* tetragonal In3Fe (space group P4_2/mnm): BEEF-vdW calculated smallest valence-to-conduction band gap at the same k-point 0.440 eV
* tetragonal Mg4BaGe2Si (space group P4/mmm): PET-MAD-S 1.6 (machine-learned potential) formation energy per atom -0.4 eV atom⁻¹
* rhombohedral AlInSc2N4 (space group R3m): r2SCAN (remark: doubtful: two programs disagree under PBEsol) n_e − n_o -0.023
* trigonal V2Zr4C3 (space group P31m): optB88-vdW cell volume per atom 15 A^3/atom
* LT-Mo2ZrO8, uniaxial strain ε = -1% along [001]: HSE06 calculated energy band gap 4.6 eV
* orthorhombic InScY2N4 (space group Cmmm): r2SCAN (remark: doubtful) total (electronic + ionic) dielectric constant 93
* monoclinic Mg4CaSrP2As2 (space group Cm): vdW-DF formation energy per atom -1.1 eV atom⁻¹
* tetragonal BaSe2S (space group P-42_1m): HISS cell volume per atom 28 A^3/atom
* tetragonal GaRb2F5 (space group P4/mmm), using the K2GaF5 cell parameters: HISS calculated energy band gap 9.4 eV
* trigonal K3BrI2 (space group P-3m1): HSE12 calculated smallest valence-to-conduction band gap at the same k-point 5.129 eV
* tetragonal Ti3TaC2N2 (space group P4/mmm): PBEsol average DOS within approximately ±0.2 eV of the Fermi level 0.348 states/eV per atom, shear modulus (VRH average) 215.6 GPa, Young's modulus E in the Hill approximation 523.2 GPa, elastic stiffness constant C11 655.4 GPa, elastic stiffness constant C12 123.9 GPa, elastic stiffness constant C13 127.5 GPa
* BNbO4 (space group F-43m), +1% biaxial strain in the (001) plane: PBEsol calculated smallest valence-to-conduction band gap at the same k-point 4.613 eV
* rhombohedral MoCl3 (space group R-3c): r2SCAN (remark: not the ground state) formation energy per atom -1.1 eV atom⁻¹; vs experiment: MoCl3 (phase not stated): formation enthalpy = -94 kcal/mol
* trigonal Bi2MgO6 (space group P-31m): PBEsol (remark: doubtful: the gap is so narrow that the bands may be inverted) conduction-band effective mass 0.13 m_e
* tetragonal MoAuLiSe4 (space group I-4): LDA cell volume per atom 24 A^3/atom
* monoclinic CdPb3Se4 (space group C2/m), ε_biax = -2.25% in the (010) plane: r2SCAN (remark: doubtful) average electronic part of the relative permittivity 15.11, polarization-averaged long-wavelength refractive index 3.887